tetragonal SiSe2 (P-4m2, tetragonal), nanosheet, 1-layer slab; HSE06+D3; calculated minimum direct band gap: 2.546 eV; direction-averaged hole mass mh (harmonic mean): 0.504 m0
tetragonal LiAgSO4(100) (I-4, tetragonal), thickness t = 7.6 Å; MS0; E_vac − E_VBM: 6.78 eV
orthorhombic CaMgGe(001) (Pnma, orthorhombic), thickness t = 16.6 Å; r2SCAN+rVV10; E_vac − E_VBM: 2.62 eV
hexagonal MnMoP2(11-20) (P63/mmc, hexagonal), thickness t = 4.8 Å; HSE06; DOS within ~0.2 eV of EF: 0.210 states/eV per atom; spin polarisation in the vicinity of the Fermi level: 20.34 %; largest single-site spin moment (m_max): 3.504 μB
tetragonal Mg5Ag4Cu (P4/mmm, tetragonal); HSE06; DOS within ~0.2 eV of EF: 0.234 states/eV per atom
ScZnVO4 (Imma), F substituting for O (next to 2 Sc, 1 V and 1 Zn), 1 in 16; BEEF-vdW; spin polarisation in the vicinity of the Fermi level: 98.38 %; net magnetic moment of the simulation cell (spin only): 9 μB; largest single-site spin moment (m_max): 1.996 μB
VB2 (P-3m1); HSE06; DOS within ~0.4 eV of EF: 0.290 states/eV per atom
NbS2 (R3m), sheet, 4 layers; r2SCAN+D3(BJ); DOS within ~0.2 eV of EF: 0.654 states/eV per atom
monoclinic Sr8RhAu2 (C2/m, monoclinic), Cu dopant on an Au site, site fraction 1/6; optB88-vdW; DOS within ~0.4 eV of EF: 0.666 states/eV per atom
trigonal HfTiNbN3 (P3m1, trigonal); r2SCAN; DOS within ~0.2 eV of EF: 0.372 states/eV per atom
trigonal ScPdP (P31m, trigonal); HISS (remark: doubtful: the average over energy may be far from the value at the Fermi level itself, and can even change the other way); DOS within ~0.4 eV of EF: 0.100 states/eV per atom
trigonal Ti9Al3CN2 (P-3m1, trigonal); LDA; DOS within ~0.4 eV of EF: 0.927 states/eV per atom
GaAl3P3As (P3m1), (11-20) surface, 9.7 Å film; HISS; calculated minimum direct band gap: 2.833 eV
Rb3O4F (I4/mmm), (110) surface, 11.4 Å film; r2SCAN; surface energy per unit area: 0.17 J/m2
hexagonal HfTe(11-20) (P-6m2, hexagonal), thickness t = 9.2 Å; PET-OMat-S (machine-learned potential); surface energy per unit area: 0.92 J/m2
tetragonal Sr2MgIr3Sb4 (P-4m2, tetragonal), neutral Sr vacancy, vs. pure elements, 30 atoms/cell; rev-vdW-DF2 (remark: doubtful: it includes the strain energy of another functional's geometry); formation energy E_f: 3.43 eV
tetragonal Nb2Cu (I4/mcm, tetragonal); r2SCAN+SOC; DOS within ~0.2 eV of EF: 0.815 states/eV per atom
InGaAl4P6 (P3m1), neutral P vacancy (site 4 of 6), 48-atom cell, from the pure elements; PBEsol; formation energy E_f: 3.90 eV
monoclinic Fe2Nb2O7(110) (C2/m, monoclinic), thickness t = 10.0 Å; MVS; largest single-site spin moment (m_max): 3.665 μB
monoclinic Pb5Cd2Se2Te5 (Cm, monoclinic), Sb dopant on a Te site (site 4 of 5), site fraction 1/15; r2SCAN (remark: doubtful: the moment doesn't fit the electron count, so bands are partly filled on this k-mesh); net magnetic moment of the simulation cell (spin only): 0.556 μB; largest single-site spin moment (m_max): 0.104 μB
orthorhombic BiFeO3(100), thickness t = 11.1 Å; HSE06 (remark: not the ground state); E_vac − E_VBM: 6.11 eV
orthorhombic KPdH(100) (Cmcm, orthorhombic), thickness t = 10.9 Å; HISS+SOC; calculated bandgap: 1.79 eV
orthorhombic SrMgGe3(001) (Cmcm, orthorhombic), thickness t = 6.1 Å; r2SCAN (remark: doubtful); DOS within ~0.2 eV of EF: 0.363 states/eV per atom
MgCdHgS3 (Imm2), (010) surface, 8.2 Å film; r2SCAN; EA: 4.23 eV